First-principles data

Crystal	System	Functional	Remark	Peak interlayer shear stress (out of AbBcBbA BcCaCcB stacking) [MPa]
bilayer of WSiGeN4 (N-Ge-N-W-N-Si-N from the bottom) on MoSi2N4 sliding from AbBcBbA BcCaCcB to AbBcBbA CaAbAaC stacking	stacking order: bottom → top, anions: uppercase, in-plane lattices: strained to match	DFT-LDA	not checked against measurements	534